* amorphous Al2O3 with 7.2 F per nm², Cl atom (bonded to B, and to Al of the surface; Cl-B 1.88 Å, Cl-surface Al 2.59 Å) of intact adsorbed BCl3, coverage 0.90 per nm²: PBEsol ΔSCF on r2SCAN+rVV10 geometries (remark: its lab check passed, but had no case like this; one small patch, and a learned potential made the glass; the surface is metastable, as it has a lower form; partly dissociated, with a bond stretched by over 18%; at best metastable, as a reacted form is lower; a bond of the surface opens) Cl 2p3/2 XPS peak position on a binding-energy scale zeroed at the adsorbate-free surface's vacuum level and calibrated with one measured line 206.00 eV
* bare Ge(100) slab with p(2×2) dimer buckling, Cl atom (bonded to Mo, and to Ge of the surface) of intact adsorbed MoO2Cl2, θ = 0.78 nm⁻²: PBEsol ΔSCF on r2SCAN+rVV10 geometries (remark: its lab check passed, but had no case like this) Cl 2p3/2 XPS peak position on a binding-energy scale zeroed at the adsorbate-free surface's vacuum level and calibrated with one measured line 203.81 eV
* half-monolayer (2×1) phase of O in triply coordinated sites on Mo(110), Cl atom (bonded to 3 Mo of the surface) of reacted MoOCl4 (split into Cl3MoO (on Mo and O) and Cl (on Mo)), θ = 0.89 nm⁻²: r2SCAN ΔSCF on r2SCAN+rVV10 geometries (remark: its lab check passed, but had no case like this; other products may be lower) BE(Cl 2p3/2) relative to the Fermi edge with single-line experimental calibration 198.88 eV
* bare Si(100) slab with p(2×2) dimer buckling, Cl atom (bonded to Si, and to Si of the surface) of intact adsorbed SiMe3Cl, θ = 0.85 nm⁻²: HSE06 ΔSCF on r2SCAN+rVV10 geometries (remark: its lab check passed, but had no case like this; at best metastable, as a reacted form is lower) Cl 2p3/2 XPS peak position on a binding-energy scale zeroed at the adsorbate-free surface's vacuum level and calibrated with one measured line 205.47 eV